Calculated properties

| Crystal | Case | Functional | Remark | Solute segregation energy to the lowest-energy site from a substitutional site in bulk Ru (negative if bound) [eV] |
|---|---|---|---|---|
| Al atom at the [1-100]-axis symmetric tilt grain boundary on the (11-24) plane of hcp Ru | one solute atom per 0.65 nm² | RPBE | the same calculation in r2SCAN missed its lab check | -0.51 |